Simulation summary

Task: estimate the DFT-PBEsol result for LaB12Pb (P4/mmm, No. 123).
Answer: electronic DOS in a window of about ±0.4 eV centered on the Fermi energy 0.094 states/eV per atom

Task: estimate the DFT-PBEsol result for PtNiAl2 (P4/mmm, No. 123) (shear strain of +1.12% between the [010] and [001] directions).
Answer: mean nearest-neighbour (NN) spacing 2.528 Å, minimum first-shell distance around Ni 2.495 Å and longest Ni bond length in the first coordination shell 2.514 Å

Q: What does LDA+U give for lead zirconate titanate 50/50 (P4/mmm, No. 123)?
A: The theoretical band gap Eg is 2.09 eV.

Task: estimate the DFT-PBE result for WRu (P-6m2).
Answer: electronic DOS in a window of about ±0.2 eV centered on the Fermi energy 0.792 states/eV per atom and ⟨vF⟩ 5.155 10⁵ m/s

Task: estimate the DFT-PBEsol result for CdZnGa4O8 (F-43m, No. 216) ([110] axis strained uniaxially by -1.2%) (remark: doubtful).
Answer: hole effective mass mh* harmonically averaged over directions 1.905 m_e

Q: What does PBE+D4 give for In4P2AsSb (P-4m2, No. 115) (at a pressure of 8 GPa)?
A: The minimum optical phonon frequency ω_min at the Γ point (imaginary modes negative) is 22.06 1/cm.

Q: What does DFT-PBE give for tetragonal perovskite SnTiO3 (remark: doubtful)?
A: The conduction-band effective mass is 1.03 m_e.

Q: What does DFT (LDA) give for Sn2S3Se (Cm, No. 8) (at a pressure of 6 GPa) (remark: doubtful)?
A: The conduction-band effective mass is 0.25 m_e.